Simulation summary

Task: estimate the HSEsol result for Pb2ZrTiO6 (space group Pmm2) (at 5 GPa).
Answer: computed smallest direct gap 3.533 eV